Calculated properties

K3CrF6 (Fm-3m, no. 225) by r2SCAN+U shifted to the HSE06 gap → absorption threshold for vertical transitions at α = 10 μm⁻¹ 8.99 eV, absorption coefficient at 589 nm from direct transitions 0.00 per μm, η_max of an ideal 0.5 μm thick solar cell (direct transitions only) 0.0 %
NiThF6 (Fm-3m) by r2SCAN+U shifted to the HSE06 gap → absorption threshold for vertical transitions at α = 10 μm⁻¹ 7.06 eV, absorption coefficient at 589 nm from direct transitions 0.00 per μm, η_max of an ideal 0.5 μm thick solar cell (direct transitions only) 0.0 %
AuS2Cl2 (P-1) by r2SCAN+rVV10 shifted to the HSE06 gap → absorption threshold for vertical transitions at α = 10 μm⁻¹ 1.61 eV, η_max of an ideal 0.5 μm thick solar cell (direct transitions only) 29.7 %
Tl4Pa3NpO12 (Im-3m, no. 229) by r2SCAN shifted to the HSE06 gap → absorption threshold for vertical transitions at α = 10 μm⁻¹ 5.27 eV, absorption coefficient at 589 nm from direct transitions 0.00 per μm, η_max of an ideal 0.5 μm thick solar cell (direct transitions only) 0.1 %